We ran r²SCAN+rVV10 on SiO$_{2}$–TeO$_{2}$ glass (10 mol% SiO$_{2}$, 90 mol% TeO$_{2}$) (remark: a learned potential made the glass; this method failed its lab check; its conductivities tend to be low) and found that its thermal conductivity (Allen-Feldman, 600 K) is 0.603 W/(m·K).
We ran r²SCAN+rVV10 on (SiO$_{2}$)$_{0.844}$(P$_{2}$O$_{5}$)$_{0.092}$(B$_{2}$O$_{3}$)$_{0.064}$ glass (remark: a learned potential made the glass; this method failed its lab check; its conductivities tend to be low) and found that its thermal conductivity (Allen-Feldman, 100 K) is 0.412 W/(m·K), its thermal conductivity (Allen-Feldman, 150 K) is 0.567 W/(m·K), its thermal conductivity (Allen-Feldman, 200 K) is 0.678 W/(m·K), its thermal conductivity (Allen-Feldman, 250 K) is 0.759 W/(m·K), its thermal conductivity (Allen-Feldman, 400 K) is 0.909 W/(m·K) and its thermal conductivity (Allen-Feldman, 500 K) is 0.965 W/(m·K).
We ran r²SCAN+rVV10 on Ge$_{8}$Sb$_{22}$S$_{70}$ glass (at.%) (remark: a learned potential made the glass; this method failed its lab check; its conductivities tend to be low) and found that its thermal conductivity (Allen-Feldman, 100 K) is 0.144 W/(m·K), its thermal conductivity (Allen-Feldman, 150 K) is 0.159 W/(m·K), its thermal conductivity (Allen-Feldman, 200 K) is 0.166 W/(m·K), its thermal conductivity (Allen-Feldman, 250 K) is 0.170 W/(m·K), its thermal conductivity (Allen-Feldman, 400 K) is 0.175 W/(m·K) and its thermal conductivity (Allen-Feldman, 500 K) is 0.176 W/(m·K).
We ran r²SCAN+rVV10 on As$_{49}$Te$_{30}$Se$_{21}$ glass (at.%) (remark: a learned potential made the glass; this method failed its lab check; its conductivities tend to be low) and found that its thermal conductivity (Allen-Feldman, 600 K) is 0.131 W/(m·K).
We ran r²SCAN+rVV10 on Te$_{90}$Si$_{10}$ glass (remark: a learned potential made the glass; this method failed its lab check; its conductivities tend to be low) and found that its thermal conductivity (Allen-Feldman, 100 K) is 0.119 W/(m·K), its thermal conductivity (Allen-Feldman, 150 K) is 0.123 W/(m·K), its thermal conductivity (Allen-Feldman, 200 K) is 0.124 W/(m·K), its thermal conductivity (Allen-Feldman, 250 K) is 0.125 W/(m·K), its thermal conductivity (Allen-Feldman, 400 K) is 0.126 W/(m·K) and its thermal conductivity (Allen-Feldman, 500 K) is 0.126 W/(m·K).
We ran r²SCAN+rVV10 on amorphous In66Hf28Zn6 oxide (remark: a learned potential made the glass; this method failed its lab check; its conductivities tend to be low) and found that its thermal conductivity (Allen-Feldman, 100 K) is 0.431 W/(m·K), its thermal conductivity (Allen-Feldman, 150 K) is 0.571 W/(m·K), its thermal conductivity (Allen-Feldman, 200 K) is 0.671 W/(m·K), its thermal conductivity (Allen-Feldman, 250 K) is 0.741 W/(m·K), its thermal conductivity (Allen-Feldman, 400 K) is 0.848 W/(m·K) and its thermal conductivity (Allen-Feldman, 500 K) is 0.880 W/(m·K).
We ran r²SCAN+rVV10 on Ga$_{10}$As$_{16}$Te$_{74}$ glass (at.%) (remark: a learned potential made the glass; this method failed its lab check; its conductivities tend to be low) and found that its thermal conductivity (Allen-Feldman, 100 K) is 0.124 W/(m·K), its thermal conductivity (Allen-Feldman, 150 K) is 0.129 W/(m·K), its thermal conductivity (Allen-Feldman, 200 K) is 0.130 W/(m·K), its thermal conductivity (Allen-Feldman, 250 K) is 0.131 W/(m·K), its thermal conductivity (Allen-Feldman, 400 K) is 0.132 W/(m·K) and its thermal conductivity (Allen-Feldman, 500 K) is 0.132 W/(m·K).
We ran r²SCAN+rVV10 on Ge$_{24}$Sb$_{43}$Te$_{7}$Se$_{26}$ glass (at.%) (remark: a learned potential made the glass; this method failed its lab check; its conductivities tend to be low) and found that its thermal conductivity (Allen-Feldman, 100 K) is 0.151 W/(m·K), its thermal conductivity (Allen-Feldman, 150 K) is 0.158 W/(m·K), its thermal conductivity (Allen-Feldman, 200 K) is 0.160 W/(m·K), its thermal conductivity (Allen-Feldman, 250 K) is 0.162 W/(m·K), its thermal conductivity (Allen-Feldman, 400 K) is 0.163 W/(m·K) and its thermal conductivity (Allen-Feldman, 500 K) is 0.164 W/(m·K).